Computed values

Formula, Symmetry, Case, Method, Remark, Formation energy [eV/atom], measured
CrBr2, P42/mnm, -, r2SCAN meta-GGA, -, -1.12, "CrBr2 (monoclinic, C2/m): formation enthalpy = -72.2 kcal/mol (298 K)"
WRu3CoSi5, "P4mm, tetragonal", -, DFT (PBEsol), -, -0.50, -
TaPt4, "I4/m, tetragonal", -, SevenNet-0 (machine-learned potential), -, -0.60, -
In2SnBr2I2, C2/m, -, r2SCAN meta-GGA, -, -0.76, -
ordered Rb3Ta0.5Nb0.5Se3Te, "Cm, monoclinic", -, PET-OMAD-S+D3(BJ) (machine-learned potential), -, -0.95, -
Y4N2Te3, "C2/m, monoclinic", -, AM05, doubtful: it includes the strain energy of another functional's geometry, -1.64, -
SrLaGaO4, "I4mm, tetragonal", -, r2SCAN+D3(BJ)-ATM, doubtful: it includes the strain energy of another functional's geometry, -3.04, -
CoTeI, "Pmmn, orthorhombic", "atomically thin sheet, 1 layer", DFT-LDA, -, -0.23, -
ordered Zr0.5Ti0.5GeO4, "I-4, tetragonal", -, DFT-LDA, doubtful: it includes the strain energy of another functional's geometry, -2.77, -
La4Ag3AuSi4, "Imm2, orthorhombic", -, DFT (PBEsol), -, -0.66, -
Rb2CoF6, "Fm-3m, cubic", -, r2SCAN meta-GGA, -, -2.50, -
FeCoTe4, "P2/m, monoclinic", -, HSE06 hybrid DFT, doubtful: it includes the strain energy of another functional's geometry, -0.13, -
rammelsbergite (NiAs2), "Pnnm, orthorhombic", -, PET-OMat-S (machine-learned potential), -, -0.26, -
ordered Sn0.25Ge0.5Si0.25TeS, "P2, monoclinic", -, AM05, doubtful: it includes the strain energy of another functional's geometry, -0.17, -
Sn3Se2S4, "P-1, triclinic", -, DFT-LDA, doubtful: it includes the strain energy of another functional's geometry, -0.45, -
TaRu3, P63/mmc, -, HSE06 hybrid DFT, -, -0.26, -
Ag4CdGe2S7, "Cc, monoclinic", -, r2SCAN+rVV10, -, -0.42, -
ScSe5, Cmcm, "sheet, 1 layer", HSE06+D3(BJ), doubtful: it includes the strain energy of another functional's geometry, -0.57, -
ordered Hf0.5Ti0.5S0.5Se1.5, "C2/m, monoclinic", -, r2SCAN+D3(BJ)-ATM, doubtful: it includes the strain energy of another functional's geometry, -1.49, -
ordered Al1.5Ga0.5GeO5, "Cm, monoclinic", -, MACE-MPA-0+D3(BJ) (machine-learned potential), -, -2.52, -
Cs2TaVCl12, P2/m, -, DFT-LDA, doubtful: it includes the strain energy of another functional's geometry, -1.56, -
Zr6Ti3VAg2, "I4mm, tetragonal", -, DFT (PBEsol), -, 0.01, -
TiZr2TaSe8, "C2/m, monoclinic", -, r2SCAN+D3(BJ), -, -1.32, -
TiV7O16, "P1, triclinic", -, r2SCAN meta-GGA, -, -2.70, -